1. C_O with added H near the a-Al2O3/a-InGa3Zn2O8 interface, in the amorphous InGa3Zn2O8, 1.8 Å away from interface 1: HISS (remark: one site in one model; one charge is only metastable; the glass itself may hold the carrier; the passivant doesn't stay bonded at the defect; includes a wider rearrangement of the stack; an unsure charge correction; its depth differs with its charge; the same calculation in HSE06 missed its lab check) defect level (+5/+4) above E_V of a-InGa3Zn2O8 4.72 eV, defect level (+3/+2) above E_V of a-InGa3Zn2O8 4.72 eV
2. O_i point defect near the interface of a-HfO2 on a-InGa3Zn2O8, 0.3 Å from interface 1 on the a-InGa3Zn2O8 side, q = +1: 1 O + 2 Zn neighbours, q = -2: 2 Hf + 2 Zn neighbours: HSE06 (remark: one site in one model; the glass itself may hold the carrier; includes a wider rearrangement of the stack; this method missed its lab check) defect level (0/-2) above E_V of a-InGa3Zn2O8 1.94 eV, conduction band minimum of amorphous InGa3Zn2O8 minus the (0/-2) charge transition level 0.92 eV, defect level (0/-2) above E_V of a-HfO2 1.38 eV, conduction band minimum of amorphous HfO2 minus the (0/-2) charge transition level 4.17 eV